The (001) surface of Bi3AsS6 in P21/m (ending in S over Bi and S, from the bulk band edges) was studied in HSE06, where its E_vac − E_VBM equals 5.72 eV.